First-principles data

r²SCAN+rVV10 run on Cd(H2PO2)2 (cadmium phosphinate) (space group C2/c, no. 15) finished: field gradient Vzz (Cd) = -1.51 ×10²¹ V/m², field gradient's asymmetry (Cd) = 0.96, field gradient Vzz (P) = 1.44 ×10²¹ V/m², field gradient's asymmetry (P) = 0.91
r2SCAN run on PuGa (space group Immm, no. 71) finished: site moments (Ga) = -0.09 μB
r2SCAN run on beta-pentalithium aluminate finished: shear modulus = 56.2 GPa, Young's modulus = 139 GPa, Poisson ratio = 0.24, density = 2.27 g/cm³, hydrostatic bulk modulus = 87.5 GPa, universal anisotropy index = 0.14 [measured: Li5AlO4 (phase not stated): density = 2.22 g/cm³]
r2SCAN run on Zr2ZnSi (space group P21/m, no. 11) finished: colour CIELAB (L*) = 72, colour CIELAB (a*) = 2, colour CIELAB (b*) = 1, colour CIELAB (C*) = 2